First-principles data

a (11-20)-oriented ScKO2 surface (space group #194) (4.8 Å thick layer) was studied in SG4, where its ionization potential equals 3.1 eV.
Within optB86b-vdW, the (100) surface of Mg5STe4 (space group I-4m2) (4.5 Å film) (remark: doubtful: the cells may differ in a second way, such as a distortion that only some of them made, so their differences needn't come from the stated change) is found to have an ionization potential of 5.7 eV.
Within PET-OMat-S (machine-learned potential), SnGe5Se3Te2S (space group #8) is found to have a volume of 26 Å³ per atom.
Lithium substituting for gallium in GaNb2C MAX phase (space group #194) (on 1 of 8 sublattice sites) was studied in HSE06, where its density of states within about 0.4 eV of the Fermi level equals 0.325 states/eV per atom.
Ti2HfTe6 (space group #162) was studied in HISS, where its computed band gap equals 0.0 eV.
TaZrHf2S8 (space group #10) was studied in rev-vdW-DF2, where its density of states within about 0.4 eV of the Fermi level equals 0.279 states/eV per atom.
Within HSE12, a (10-11)-oriented CrTa12 surface (space group #166) (4.6 Å thick layer) is found to have a density of states within about 0.2 eV of the Fermi level of 0.655 states/eV per atom.
Within r2SCAN+SOC, PdPt (space group #187) is found to have a density of states within about 0.2 eV of the Fermi level of 1.719 states/eV per atom and a mean Fermi velocity of 2.926 10⁵ m/s.
Within LDA, AlIr7 (space group #225) is found to have a density of states within about 0.4 eV of the Fermi level of 0.825 states/eV per atom.
A neutral palladium-on-magnesium antisite in Pd3Sc3Mg2 (space group #193) (32-atom simulation cell) was studied in HSE06, where its density of states within about 0.4 eV of the Fermi level equals 0.610 states/eV per atom.
ordered InCuHfSe0.5S2.5 (space group #6) was studied in PET-OMat-S (machine-learned potential), where its transverse speed of sound in a polycrystal equals 1.852 km/s and its elastic Debye temperature equals 216.5 K.
Within r2SCAN, a neutral germanium self-interstitial in RuSrGe3 (space group #194) (30-atom simulation cell) (remark: doubtful: the average over energy may be far from the value at the Fermi level itself, and can even change the other way) is found to have a density of states within about 0.4 eV of the Fermi level of 0.218 states/eV per atom.